{"compound": "polar orthorhombic (Pca21) HfO2 with Si on 6.25% of the cation sites", "system": "(111) film at -2% biaxial strain, one quasi-random Hf30Si2O64 cell", "method": "r2SCAN", "remark": "not checked against measurements", "average low-frequency dielectric constant at constant strain": 23.7, "out-of-plane static dielectric constant at fixed strain": 25.2, "orientationally averaged ε∞": 4.62, "clamped static relative permittivity along a (long axis)": 18.3, "clamped static relative permittivity along b": 24.8, "ε33^S (static, polar axis c)": 28.1}
{"compound": "magnesium-doped HfO2 in the polar Pca2_1 phase, Mg on 6.25% of cation sites with compensating V_O on 3.12% of O sites", "system": "(111)-oriented film at 0% biaxial strain, single Hf30Mg2O62 special quasirandom structure", "method": "r2SCAN", "remark": "not checked against measurements", "average low-frequency dielectric constant at constant strain": 21.1, "out-of-plane static dielectric constant at fixed strain": 21.5, "orientationally averaged ε∞": 4.57, "clamped static relative permittivity along a (long axis)": 18.7, "clamped static relative permittivity along b": 22.1, "ε33^S (static, polar axis c)": 22.6}
{"compound": "ZrO2:Si (Pca2₁, Si on 3.12% of cation sites)", "system": "σ = 0, single SQS configuration, Zr31SiO64", "method": "LDA", "average low-frequency dielectric constant at constant strain": 25.6, "clamped static relative permittivity along a (long axis)": 21.4, "clamped static relative permittivity along b": 28.1, "ε33^S (static, polar axis c)": 27.4}
{"compound": "monoclinic (P21/c) ZrO2 with Ca on 3.12% of the cation sites and Nb on 6.25% of the cation sites", "system": "stress-free, one quasi-random Zr29Nb2CaO64 cell", "method": "LDA", "average low-frequency dielectric constant at constant strain": 20.3, "lowest principal clamped static permittivity ε^S": 16.3, "intermediate principal static dielectric constant at constant strain": 21.3, "largest principal static dielectric constant at fixed strain": 23.3}
{"compound": "polar orthorhombic (Pca21) HfO2 with Al on 3.12% of the cation sites and Ta on 3.12% of the cation sites", "system": "σ = 0, single SQS configuration, Hf30AlTaO64", "method": "LDA", "average low-frequency dielectric constant at constant strain": 21.5, "clamped static relative permittivity along a (long axis)": 19.1, "clamped static relative permittivity along b": 23.8, "ε33^S (static, polar axis c)": 21.6}
{"compound": "ZrO2, tetragonal, S.G. P42/nmc, N on 3.12% of anion sites, compensating O vacancies on 1.56% of O sites", "system": "sharing the in-plane lattice of the polar phase's (001) film at -2% biaxial strain, in the orientation where its own energy is lowest, Zr32O61N2 computational cell", "method": "r2SCAN", "remark": "the same calculation in r2SCAN+rVV10 missed its lab check", "average low-frequency dielectric constant at constant strain": 46.9, "mechanically clamped static dielectric constant in the film's thickness direction, with the fourfold axis in that direction": 19.4, "lowest principal clamped static permittivity ε^S": 19.4, "intermediate principal static dielectric constant at constant strain": 52.5, "largest principal static dielectric constant at fixed strain": 68.8}
{"compound": "monoclinic (P21/c) ZrO2 with La on 12.5% of the cation sites and compensating vacancies on 3.12% of the O sites, with the dopants filling adjacent cation planes in turn, normal to the polar phase's a axis", "system": "stress-free, Zr28La4O62 cell", "method": "LDA", "average low-frequency dielectric constant at constant strain": 20.8, "lowest principal clamped static permittivity ε^S": 17.8, "intermediate principal static dielectric constant at constant strain": 21.7, "largest principal static dielectric constant at fixed strain": 23.1}
{"compound": "perovskite SrTiO3 with 3 Ba for Sr in 4 formula units", "system": "lowest arrangement found, (110) film at +2% biaxial strain, space group Pm, pseudocubic axes a ≤ b, single domain at 0 K and fixed strain", "method": "LDA", "remark": "the same calculation in r2SCAN+rVV10 missed its lab check; for one orientation of the dopants; the cell is polar, so this may be a frozen ferroelectric's response; omits the quantum motion that keeps real SrTiO3 non-polar", "avg. static dielectric constant κ": 70.7, "out-of-plane static dielectric constant": 86.1, "static dielectric tensor component εaa": 83.4, "εb(0)": 83.4, "static k value in the c direction": 45.3}
{"compound": "rutile TiO2 with 2 B for Ti and 1 O vacancy in 8 formula units", "system": "lowest arrangement found, stress-free, space group P1, the ideal rutile cell's axes a ≤ b, single domain at 0 K and fixed strain", "method": "LDA", "remark": "the same calculation in r2SCAN+rVV10 missed its lab check; the rutile cell is probably only metastable; the cell is polar, so this may be a frozen ferroelectric's response; undoped rutile TiO2 comes out much too soft", "avg. static dielectric constant κ": 33.1, "static dielectric tensor component εaa": 30.1, "εb(0)": 29.8, "static k value in the c direction": 39.5}
{"compound": "tetragonal P42/nmc HfO2 with In and Ta substituting 6.25% and 6.25% of the cations, respectively", "system": "σ = 0, single SQS configuration, Hf28In2Ta2O64", "method": "LDA", "remark": "the same calculation in r2SCAN+rVV10 missed its lab check; the tetragonal cell is distorted, and is tetragonal only on average", "average low-frequency dielectric constant at constant strain": 49.6, "lowest principal clamped static permittivity ε^S": 18.9, "intermediate principal static dielectric constant at constant strain": 59.2, "largest principal static dielectric constant at fixed strain": 70.8}
{"compound": "monoclinic (P21/c) Hf0.5Zr0.5O2 with In on 6.25% of the cation sites and Ta on 6.25% of the cation sites", "system": "stress-free, one quasi-random Hf14Zr14In2Ta2O64 cell", "method": "HSE06", "average low-frequency dielectric constant at constant strain": 18.6, "lowest principal clamped static permittivity ε^S": 15.5, "intermediate principal static dielectric constant at constant strain": 19.3, "largest principal static dielectric constant at fixed strain": 21.0}
{"compound": "polar orthorhombic (Pca21) Hf0.5Zr0.5O2 with Mg on 3.12% of the cation sites and W on 3.12% of the cation sites", "system": "σ = 0, single SQS configuration, Hf15Zr15MgWO64", "method": "PBEsol", "average low-frequency dielectric constant at constant strain": 24.9, "clamped static relative permittivity along a (long axis)": 21.9, "clamped static relative permittivity along b": 27.2, "ε33^S (static, polar axis c)": 25.8}
{"compound": "Pca21-phase ZrO2 in which Ce fills adjacent cation planes normal to b in turn, on 12.5% of the cation sites", "system": "Zr28Ce4O64 periodic cell, no epitaxial constraint, relaxed lattice", "method": "r2SCAN+rVV10", "average low-frequency dielectric constant at constant strain": 29.0, "clamped static relative permittivity along a (long axis)": 23.2, "clamped static relative permittivity along b": 29.2, "ε33^S (static, polar axis c)": 34.5}
{"compound": "tetragonal (P42/nmc) ZrO2 with Ca on 3.12% of the cation sites and Mo on 3.12% of the cation sites", "system": "stress-free, one quasi-random Zr30CaMoO64 cell", "method": "LDA", "remark": "the same calculation in r2SCAN+rVV10 missed its lab check", "average low-frequency dielectric constant at constant strain": 36.5, "lowest principal clamped static permittivity ε^S": 24.0, "intermediate principal static dielectric constant at constant strain": 40.0, "largest principal static dielectric constant at fixed strain": 45.5}
{"compound": "tetragonal (P42/nmc) HfO2", "system": "clamped to the polar phase's (111) plane at +1% biaxial strain, in its own lowest orientation", "method": "r2SCAN+rVV10", "remark": "this method missed its lab check; functionals disagree widely", "average low-frequency dielectric constant at constant strain": 115.2, "clamped out-of-plane static dielectric constant, with the fourfold axis tilted about 55° from the normal": 52.7, "lowest principal clamped static permittivity ε^S": 16.6, "intermediate principal static dielectric constant at constant strain": 75.6, "largest principal static dielectric constant at fixed strain": 253.5}
{"compound": "anatase TiO2 with 1 Er for Ti and 1 Ta for Ti in 8 formula units", "system": "lowest arrangement found, stress-free, space group P1, the ideal anatase cell's axes a ≤ b, single domain at 0 K and fixed strain", "method": "PBEsol", "remark": "the same calculation in r2SCAN+rVV10 missed its lab check; the cell is polar, so this may be a frozen ferroelectric's response", "avg. static dielectric constant κ": 49.9, "static dielectric tensor component εaa": 60.7, "εb(0)": 65.0, "static k value in the c direction": 23.9}
{"compound": "anatase TiO2 co-doped with 1 B on Ti and 1 F on O sites per 8 formula units", "system": "space group P1, lowest-energy configuration sampled, fully relaxed at zero pressure, a ≤ b in the parent anatase frame, single domain, strain held fixed, 0 K", "method": "r2SCAN+rVV10 with PBEsol's Born charges and ε∞", "remark": "this method missed its lab check; the cell is polar, so this may be a frozen ferroelectric's response", "avg. static dielectric constant κ": 35.9, "static dielectric tensor component εaa": 47.4, "εb(0)": 35.6, "static k value in the c direction": 24.8}
{"compound": "polar orthorhombic (Pca21) Hf0.5Zr0.5O2 with Mg on 3.12% of the cation sites and compensating vacancies on 1.56% of the O sites", "system": "(001) film at -3% biaxial strain, one quasi-random Zr16Hf15MgO63 cell", "method": "PBEsol", "remark": "not checked against measurements", "average low-frequency dielectric constant at constant strain": 22.5, "out-of-plane static dielectric constant at fixed strain": 25.3, "orientationally averaged ε∞": 5.28, "clamped static relative permittivity along a (long axis)": 19.2, "clamped static relative permittivity along b": 22.9, "ε33^S (static, polar axis c)": 25.3}
{"compound": "monoclinic HfO2, space group P21/c, doped with barium (3.12% of cation sites) and containing 1.56% compensating oxygen vacancies", "system": "coherent with the (001) plane of the polar phase at -1% biaxial strain, in its own most stable orientation, one SQS supercell (Hf31BaO63)", "method": "PBEsol", "remark": "not checked against measurements", "average low-frequency dielectric constant at constant strain": 18.1, "clamped out-of-plane static dielectric constant with the long axis normal to the film and the 2-fold axis in-plane": 15.6, "orientationally averaged ε∞": 4.98, "lowest principal clamped static permittivity ε^S": 15.1, "intermediate principal static dielectric constant at constant strain": 19.4, "largest principal static dielectric constant at fixed strain": 19.7}
{"compound": "holmium-doped Hf0.5Zr0.5O2 in the polar Pca2_1 phase, Ho on 6.25% of cation sites with compensating V_O on 1.56% of O sites", "system": "σ = 0, single SQS configuration, Hf15Zr15Ho2O63", "method": "r2SCAN+rVV10", "average low-frequency dielectric constant at constant strain": 22.8, "clamped static relative permittivity along a (long axis)": 19.8, "clamped static relative permittivity along b": 24.1, "ε33^S (static, polar axis c)": 24.6}
{"compound": "monoclinic P21/c HfO2 co-doped with Al (3.12%) and Nb (3.12%) on the cation sublattice", "system": "σ = 0, single SQS configuration, Hf30AlNbO64", "method": "r2SCAN", "average low-frequency dielectric constant at constant strain": 18.2, "lowest principal clamped static permittivity ε^S": 15.0, "intermediate principal static dielectric constant at constant strain": 18.9, "largest principal static dielectric constant at fixed strain": 20.7}
{"compound": "tetragonal (P42/nmc) ZrO2 with Al on 12.5% of the cation sites and compensating vacancies on 3.12% of the O sites", "system": "stress-free, one quasi-random Zr28Al4O62 cell", "method": "HSE06", "remark": "the same calculation in r2SCAN+rVV10 missed its lab check; the tetragonal cell is distorted, and is tetragonal only on average", "average low-frequency dielectric constant at constant strain": 27.2, "lowest principal clamped static permittivity ε^S": 22.1, "intermediate principal static dielectric constant at constant strain": 28.4, "largest principal static dielectric constant at fixed strain": 31.2}
{"compound": "scandium-doped Hf0.5Zr0.5O2 in the polar Pca2_1 phase, Sc on 6.25% of cation sites with compensating V_O on 1.56% of O sites", "system": "(001)-oriented film at -1% biaxial strain, single Hf15Zr15Sc2O63 special quasirandom structure", "method": "PBEsol", "remark": "not checked against measurements", "average low-frequency dielectric constant at constant strain": 23.2, "out-of-plane static dielectric constant at fixed strain": 24.8, "orientationally averaged ε∞": 5.28, "clamped static relative permittivity along a (long axis)": 20.3, "clamped static relative permittivity along b": 24.4, "ε33^S (static, polar axis c)": 24.8}
{"compound": "Ruddlesden-Popper phase Sr3Ti2O7", "system": "(001) film at -3% biaxial strain, space group Ccce, the ideal Ruddlesden-Popper cell's axes a ≤ b, single domain at 0 K and fixed strain", "method": "r2SCAN+rVV10 with PBEsol's Born charges and ε∞", "remark": "this method missed its lab check", "avg. static dielectric constant κ": 49.0, "out-of-plane static dielectric constant": 38.6, "static dielectric tensor component εaa": 54.2, "εb(0)": 54.2, "static k value in the c direction": 38.6}
{"compound": "rutile cell of 8 TiO2 formula units in which zirconium replaces 1 of the titanium atoms", "system": "(101)-oriented film, in-plane lattice fixed to that of RuO2, space group P1, axes as in undistorted rutile, single-domain state at 0 K, strain held fixed", "method": "LDA", "remark": "the same calculation in r2SCAN+rVV10 missed its lab check; a very soft mode makes the permittivity uncertain normal to the film; functionals disagree on whether it's polar; for one orientation of the dopants; the cell is polar, so this may be a frozen ferroelectric's response; undoped rutile TiO2 comes out much too soft", "avg. static dielectric constant κ": 230, "out-of-plane static dielectric constant": 356, "static dielectric tensor component εaa": 290, "εb(0)": 167, "static k value in the c direction": 233}
{"compound": "Hf0.5Zr0.5O2:Ge (6.25 cat%) in the monoclinic P21/c phase", "system": "coherent with the (111) plane of the polar phase at 0% biaxial strain, in its own most stable orientation, one SQS supercell (Hf15Zr15Ge2O64)", "method": "r2SCAN", "remark": "not checked against measurements; the monoclinic phase is strongly distorted", "average low-frequency dielectric constant at constant strain": 28.3, "clamped static ε⊥, with the long axis at approx. 55° and the twofold axis at approx. 55° to the film normal and the normal within its acute angle": 23.9, "orientationally averaged ε∞": 4.67, "lowest principal clamped static permittivity ε^S": 17.6, "intermediate principal static dielectric constant at constant strain": 26.3, "largest principal static dielectric constant at fixed strain": 41.0}
{"compound": "tetragonal P42/nmc HfO2 with La and W substituting 12.5% and 6.25% of the cations, respectively", "system": "σ = 0, single SQS configuration, Hf26La4W2O64", "method": "r2SCAN+rVV10", "remark": "this method missed its lab check; the tetragonal cell is distorted, and is tetragonal only on average", "average low-frequency dielectric constant at constant strain": 34.4, "lowest principal clamped static permittivity ε^S": 23.3, "intermediate principal static dielectric constant at constant strain": 34.6, "largest principal static dielectric constant at fixed strain": 45.3}
{"compound": "SrTiO3 crystallized in a perovskite lattice", "system": "(110) film clamped to the lattice of SrIrO3, space group Cc, pseudocubic axes a ≤ b, single domain at 0 K and fixed strain", "method": "r2SCAN+rVV10 with PBEsol's Born charges and ε∞", "remark": "this method missed its lab check; a very soft mode makes the permittivity uncertain normal to the film; the cell is polar, so this may be a frozen ferroelectric's response; its symmetry isn't settled; omits the quantum motion that keeps real SrTiO3 non-polar", "avg. static dielectric constant κ": 680, "out-of-plane static dielectric constant": 560, "static dielectric tensor component εaa": 1020, "εb(0)": 920, "static k value in the c direction": 107}
{"compound": "lutetium-doped ZrO2 in the polar Pca2_1 phase, Lu on 6.25% of cation sites with compensating V_O on 1.56% of O sites", "system": "(001)-oriented film at +2% biaxial strain, single Zr30Lu2O63 special quasirandom structure", "method": "r2SCAN+rVV10", "remark": "not checked against measurements", "average low-frequency dielectric constant at constant strain": 27.1, "out-of-plane static dielectric constant at fixed strain": 29.0, "orientationally averaged ε∞": 4.97, "clamped static relative permittivity along a (long axis)": 22.2, "clamped static relative permittivity along b": 30.2, "ε33^S (static, polar axis c)": 29.0}
{"compound": "monoclinic HfO2, space group P21/c, doped with scandium (6.25% of cation sites) and containing 1.56% compensating oxygen vacancies", "system": "coherent with the (111) plane of the polar phase at -2% biaxial strain, in its own most stable orientation, one SQS supercell (Hf30Sc2O63)", "method": "PBEsol", "remark": "not checked against measurements; the monoclinic phase is strongly distorted", "average low-frequency dielectric constant at constant strain": 21.1, "clamped static ε⊥, with the long axis at approx. 55° and the twofold axis at approx. 55° to the film normal and the normal within its acute angle": 21.3, "orientationally averaged ε∞": 4.92, "lowest principal clamped static permittivity ε^S": 15.7, "intermediate principal static dielectric constant at constant strain": 20.5, "largest principal static dielectric constant at fixed strain": 27.1}
{"compound": "HfO2 in the tetragonal P42/nmc structure with Y replacing 6.25% of the cations, charge-balanced by vacancies on 1.56% of the O sites", "system": "coherent with the (111) plane of the polar phase at -3% biaxial strain, in its own most stable orientation, one SQS supercell (Hf30Y2O63)", "method": "r2SCAN+rVV10", "remark": "this method missed its lab check; the tetragonal cell is distorted, and is tetragonal only on average", "average low-frequency dielectric constant at constant strain": 23.1, "clamped out-of-plane static dielectric constant, with the fourfold axis tilted about 55° from the normal": 24.1, "lowest principal clamped static permittivity ε^S": 16.2, "intermediate principal static dielectric constant at constant strain": 25.3, "largest principal static dielectric constant at fixed strain": 27.9}
{"compound": "Hf0.5Zr0.5O2 in the tetragonal P42/nmc structure with Sr replacing 3.12% of the cations, charge-balanced by vacancies on 1.56% of the O sites", "system": "coherent with the (001) plane of the polar phase at -3% biaxial strain, in its own most stable orientation, one SQS supercell (Zr16Hf15SrO63)", "method": "LDA", "remark": "the same calculation in r2SCAN+rVV10 missed its lab check", "average low-frequency dielectric constant at constant strain": 38.3, "mechanically clamped static dielectric constant in the film's thickness direction, with the fourfold axis in that direction": 21.0, "lowest principal clamped static permittivity ε^S": 20.8, "intermediate principal static dielectric constant at constant strain": 40.6, "largest principal static dielectric constant at fixed strain": 53.4}